DFT results

* methylated amorphous SiO2 (a model of SiOCH), with 2.8 Si-CH3 and 1.4 OH per nm², reaction Ru(tmm)(CO)3 → Ru(tmm)(CO)2* + CO (Ru(tmm)(CO)3 = tricarbonyl(trimethylenemethane)ruthenium) at a full inhibitor layer of benzoic acid (bound by PhCOOH + OH* → C7H5O2* + H2O; 0.7 per nm²), 1.45 nm² cell: HSE06-D3(BJ)//r²SCAN+rVV10 (remark: not checked against measurements; one patch of a glass that a learned potential made; the slab may have a lower form) transition-state energy relative to the separated reactants 1.07 eV, ΔE‡ (from the adsorbed state) 1.75 eV, inhibitor-induced shift in transition-state energy (inhibited minus uninhibited surface, each at its best site) -0.09 eV, reaction energy before product desorption, relative to the separated reactants 0.63 eV, reaction energy from the separated reactants to the separated products 1.01 eV
* bare W(110), reaction HfCp2Me2 → Hf(C5H5)2Me* + Me* (HfCp2Me2 = bis(cyclopentadienyl)dimethylhafnium) at a full inhibitor layer of 3-hexyne (bound by hexyne → C6H9* + ½ H2; 3.4 per nm²), less one molecule per cell,, 1.48 nm² cell: optB88-vdW//r²SCAN+rVV10 (remark: not checked against measurements; from a constrained structure, not a true saddle) transition-state energy relative to the separated reactants 2.31 eV, ΔE‡ (from the adsorbed state) 3.25 eV, inhibitor-induced shift in transition-state energy (inhibited minus uninhibited surface, each at its best site) 3.87 eV